First-principles data

Formula; Space group; Case; Functional; Remark; Enthalpy of formation [eV per atom]
IrTeF; P3m1; -; DFT-LDA; doubtful: it includes the strain energy of another functional's geometry; -0.6
tetragonal RhAuCd2In2; P4mm, no. 99; 1 + 1 superlattice; r²SCAN; -; -0.2
triclinic RhLiZnGa; P-1, no. 2; 2 + 2 superlattice; PET-OMAD-S (machine-learned potential); -; -0.4
tetragonal TiRh4Cd2Al; P4/mmm, no. 123; -; r²SCAN; -; -0.6